[r2SCAN+rVV10] Ni(111) (Fm-3m) covered by Sb2Te(0001) (P-3m1): work per unit area to separate the interface into two free surfaces = 1.83 J/m2, shortest distance across the interface = 2.56 angstrom, contact potential difference = -0.823 eV
[r2SCAN+rVV10 with HSE06 band edges] P63/mmc Sc2O2S(0001) on Pmc21 ScAlN2(100) [wurtzite (11-20)]: VBO (Sc2O2S − ScAlN2) = 0.277 eV, CBO (Sc2O2S − ScAlN2) = -0.689 eV
[HSE06+SOC] InxAl1−xP (x = 0.6875)/InxAl1−xP (x = 0.875), strained to InP (110): CBO (In0.875Al0.125P − In0.6875Al0.3125P) = -0.156 eV, VBO (In0.6875Al0.3125P − In0.875Al0.125P) = -0.0192 eV, theoretical Eg(In0.6875Al0.3125P) = 1.71 eV, theoretical Eg(In0.875Al0.125P) = 1.54 eV
[HSE06+SOC] InSb/InAs0.125Sb0.875 on InSb(001) (remark: a layer has next to no gap): CBO (InAs0.125Sb0.875 − InSb) = -0.180 eV, VBO (InSb − InAs0.125Sb0.875) = 0.00683 eV, theoretical Eg(InSb) = 0.0771 eV, theoretical Eg(InAs0.125Sb0.875) = -0.0965 eV
[r2SCAN+rVV10 with HSE06 band edges] I41/amd YPO4(100) on C2/c Y2GeO5(20-1): VBO (YPO4 − Y2GeO5) = -0.370 eV, CBO (YPO4 − Y2GeO5) = 1.64 eV
[r2SCAN+rVV10] Sr4As2O(101) (I4/mmm) covered by Au(111) (Fm-3m), lattice match 2: shortest distance across the interface = 2.57 angstrom, interface dipole potential step ΔV = 2.97 eV
[HSE06+SOC] In0.5625Al0.4375As0.3125P0.6875/InxAl1−xAs (x = 0.75), strained to InP (001): CBO (In0.75Al0.25As − In0.5625Al0.4375As0.3125P0.6875) = -0.549 eV, VBO (In0.5625Al0.4375As0.3125P0.6875 − In0.75Al0.25As) = -0.373 eV, theoretical Eg(In0.5625Al0.4375As0.3125P0.6875) = 1.80 eV, theoretical Eg(In0.75Al0.25As) = 0.878 eV
[r2SCAN+rVV10] Au(111) on Sc2O3(110) (bixbyite structure) (remark: this method failed a lab check: a work of adhesion's change between two substrates): reversible work per unit area to separate the interface into two free surfaces = 0.910 J/m2, work of adhesion (capped at twice the metal surface energy) = 0.914 J/m2, Young's contact angle = 105 degrees
[r2SCAN+rVV10] Cu2ZnSnS4(100) (I-4) covered by BiGaO3(001) (Pcca): shortest distance across the interface = 1.92 angstrom
[r²SCAN] tetragonal Th2Tl (space group I4/mcm, no. 140): minimum matching area A_min on diamond(001) for a misfit tolerance of 2% = 190 Å², ε_misfit (best simple match on diamond(001)) = 18.5 %
[r2SCAN with HSE06 band edges] Zr3Tc on amorphous HfO2 (remark: a learned potential made the glass; doubtful): hole injection barrier = 4.36 eV
[HSE06+SOC] InP/Hg0.25Cd0.75S0.4375Se0.5625 on InP(110): VBO (InP − Hg0.25Cd0.75S0.4375Se0.5625) = 0.290 eV, theoretical Eg(InP) = 1.38 eV, theoretical Eg(Hg0.25Cd0.75S0.4375Se0.5625) = 1.14 eV
[r2SCAN+rVV10 with HSE06 band edges] Pnma Co2Si(001) on Pmc21 ScAlN2(100) [wurtzite (11-20)] (remark: this method failed a lab check: a barrier's change between two metals on one substrate): electron injection barrier = 1.74 eV, hole injection barrier = 2.47 eV
[HSE06+SOC] In0.1875Al0.6875Ga0.125As/Al0.75Ga0.25As0.8125P0.1875 on GaAs(001): CBO (Al0.75Ga0.25As0.8125P0.1875 − In0.1875Al0.6875Ga0.125As) = -0.0764 eV, VBO (In0.1875Al0.6875Ga0.125As − Al0.75Ga0.25As0.8125P0.1875) = 0.174 eV, theoretical Eg(In0.1875Al0.6875Ga0.125As) = 1.84 eV, theoretical Eg(Al0.75Ga0.25As0.8125P0.1875) = 1.94 eV
[r2SCAN+rVV10] WS2(0001) (P6_3/mmc) covered by CuAlO2(11-20) (R-3m): work per unit area to separate the interface into two free surfaces = 0.440 J/m2, shortest distance across the interface = 2.75 angstrom, interface dipole potential step ΔV = 0.0559 eV
[r2SCAN+rVV10] Sb2S3(100) (Pnma) covered by YSe(100) (Fm-3m): shortest distance across the interface = 2.62 angstrom, interface dipole potential step ΔV = -1.53 eV